Calculated properties

At the hybrid DFT (HSE06) level, ordered Mg0.5Hg0.5S (I41/amd) shows a theoretical electronic band gap of 0.00 eV.
At the HSEsol level, Ga2 In1 Pd3 Rh3 Zn3 (Cmm2) (P = 2 GPa) shows a theoretical electronic band gap of 0.00 eV.
According to hybrid DFT (HSE06), Al2 As1 Ga2 N3 (P3m1) has a theoretical electronic band gap of 0.00 eV.
According to DFT (LDA), Hf2 Ru1 Ti2 (R-3m) (in the unit cell of Ti2Nb2Ru) has a theoretical electronic band gap of 0.00 eV.